DFT results

low quartz (SiO2), +2.4% biaxial strain in the (0001) plane, other dimensions held by revPBE (remark: doubtful) → hole effective mass mh* harmonically averaged over directions 3.597 m_e
demicheleite-(Cl) (BiSCl) (space group Pnma), at 1.5 GPa by DFT-LDA → hole effective mass mh* harmonically averaged over directions 0.653 m_e
BiBr3 (space group P6322), -4.5% biaxial strain in the (0001) plane by GLLB-SC → hole effective mass mh* harmonically averaged over directions 1.436 m_e
Sn3S4Se2, freestanding sheet by DFT (PBEsol) → hole effective mass mh* harmonically averaged over directions 0.473 m_e
InAlSb2 (space group P-4m2), +2% biaxial strain in the (110) plane, other dimensions held by revPBE (remark: doubtful: the gap is so narrow that the bands may be inverted) → hole effective mass mh* harmonically averaged over directions 0.053 m_e
BaSrHfTiO6 (space group Pmmm), -1.5% uniaxial strain along [001] by DFT (PBE) → hole effective mass mh* harmonically averaged over directions 1.314 m_e, elastic strain energy 2.614 meV per atom, axial stress under uniaxial loading (tensile positive) -3.914 GPa
PbTi2SnO6 (space group P4/mmm), at 1.5 GPa by TPSS → hole effective mass mh* harmonically averaged over directions 0.389 m_e
WMoO6 (space group P21) by WC → hole effective mass mh* harmonically averaged over directions 1.652 m_e
PbZn4SeTe4 (space group R3m) by DFT (PBEsol) → hole effective mass mh* harmonically averaged over directions 0.317 m_e
ZrSiO4 (space group F-43m) by DFT (PBE) (remark: doubtful) → hole effective mass mh* harmonically averaged over directions 2.117 m_e
type-VIII clathrate Si, at 2 GPa by SCC-DFTB (tight binding) → hole effective mass mh* harmonically averaged over directions 1.402 m_e; vs measured: Si (Fd-3m) at ambient pressure: hole mass = 0.49 m_e (300 K)
Tl6SiGeF14 (space group Cmmm), at 4.5 GPa by r2SCAN meta-GGA → hole effective mass mh* harmonically averaged over directions 1.080 m_e